compound & space group & functional & calculated E$_g$^dir [eV] \\
\hline
GeNb$_2$O$_{10}$Sr$_3$ & No. 63 & HSE06 & 3.07 \\